Calculated properties

| crystal | symmetry | theory | calculated band gap [eV] |
|---|---|---|---|
| TiNbN2 | Pmmn | HSE06 | 0.0 |
| Bi4V2O11 | P2_1/c | G0W0 with spin-orbit coupling | 3.9 |
| Sr3Sn2O7 | Cmcm | G0W0 with spin-orbit coupling | 4.8 |
| Ga7Sn8WF40 | P-1 | HSE06 | 2.4 |